First-principles data

rutile TiO2 (P42/mnm), (100) surface, 11.5 Å film / WC / electron affinity 5.5 eV [experimental value: TiO2 (rutile, P42/mnm): electron affinity 3.9 eV (approximate)]
hafnium zirconium sulfide HfZr3S12, 2D form / PBEsol / electron affinity 5.0 eV
3C-carborundum (F-43m, no. 216), (110) face, 10.8 Å film, hydrogen-capped / PBEsol / electron affinity 3.4 eV
magnesium aluminum antimonide Mg4AlSb (R-3m, no. 166), (11-20) face, 4.7 Å film / LDA / electron affinity 3.5 eV
Rb2Cs2Se3S3 (Cm, no. 8), (010) face, 15.9 Å film / LDA / electron affinity 3.6 eV
mercury indium aluminum oxide HgInAlO4 (R3m, no. 160), (11-20) face, 8.4 Å film / PBEsol+D3(BJ) / electron affinity 5.1 eV
AgAsO2 (C2, no. 5), (001) face, 6.3 Å film / PBEsol / electron affinity 2.9 eV
Al5P3As2 (R3m, no. 160), (11-20) face, 7.9 Å film / PBEsol / electron affinity 4.4 eV
yttrium scandium nitride YSc4N5 (C2/m, no. 12), (100) face, 9.4 Å film / revPBE / electron affinity 2.6 eV
chalcopyrite magnesium silicon nitride, (110) face, 6.5 Å film / TPSS / electron affinity 2.8 eV
BiTeI (bismuth tellurium iodide) (P3m1, no. 156), 2D form, 2 layers / r2SCAN+D3(BJ) (remark: doubtful) / electron affinity 4.7 eV
yttrium scandium indium nitride YScInN3 (Imm2, no. 44), (010) face, 9.4 Å film / r2SCAN / electron affinity 2.3 eV
GeSi2 (P3m1), (11-20) surface, 3.9 Å film, hydrogen-capped / HSEsol / electron affinity 2.7 eV
strontium cadmium phosphide SrCd2P2 (P-3m1, no. 164), (0001) face, 22.0 Å film / PBE / electron affinity 3.5 eV
InP (indium monophosphide), slab model of the (110) surface, about 10 Å thick / r2SCAN+rVV10 / electron affinity 4.1 eV
GaAlNP (R3m, no. 160), (11-20) face, 3.5 Å film / r2SCAN / electron affinity 4.1 eV
gallium aluminum arsenide Ga2AlAs3 (Imm2, no. 44), (010) face, 18.1 Å film / PBE / electron affinity 4.2 eV
AlBN2 (P3m1, no. 156), (11-20) face, 5.7 Å film / PBE / electron affinity 2.9 eV
Bi2Sb2SeTe5 (C2/m, no. 12), 2D form, 1 layer / HSE06@PBE / electron affinity 4.2 eV
shcherbinaite (divanadium pentoxide), 2D form, 2 layers / r2SCAN+rVV10 / electron affinity 6.9 eV [experimental value: V2O5 (Pmmn): electron affinity 6.46 eV]
SnGe (P63mc), (10-10) surface, 7.5 Å film, hydrogen-capped / LDA / electron affinity 3.9 eV
CdGeI4 (Pm, no. 6), 2D form, 1 layer / HSE06@PBE / electron affinity 3.6 eV
Pb4CdSTe4 (R3m, no. 160), (11-20) face, 8.8 Å film / PBEsol / electron affinity 3.8 eV
magnesium zinc oxide MgZnO2 (R-3m, no. 166), (11-20) face, 6.1 Å film / HSE06 / electron affinity 3.4 eV
TlI (Cmcm), sheet, 2 layers / LDA / electron affinity 2.9 eV [experimental value: TlI (Cmcm): electron affinity 3 eV]
AgCl (silver monochloride) (P63mc, no. 186), (10-10) face, 10.9 Å film / PBEsol / electron affinity 4.9 eV [experimental value: AgCl (Fm-3m): electron affinity 3 eV]
Ga2AlPAs2 (Imm2, no. 44), (010) face, 8.0 Å film / HSE06@PBE / electron affinity 3.8 eV
In2SSe2 (Cm), sheet, 1 layer / HSE06@PBE (remark: doubtful) / electron affinity 5.1 eV
Sc2O3 (R-3c), (0001) surface, 4.8 Å film / PBEsol / electron affinity 1.5 eV
CuInP2Se6 (copper indium phosphorus selenide) (P-31c, no. 163), 2D form, 1 layer / PBE+D3 / electron affinity 4.4 eV
w-aluminium nitride, (10-10) face, 16.3 Å film / optB86b-vdW / electron affinity 3.1 eV [experimental value: AlN (P63mc): electron affinity 1.9 eV]
cubic cadmium(II) selenide (F-43m, no. 216), (110) face, 6.6 Å film / LDA / electron affinity 4.5 eV [experimental value: CdSe (wurtzite, P63mc): electron affinity 4.95 eV (300 K)]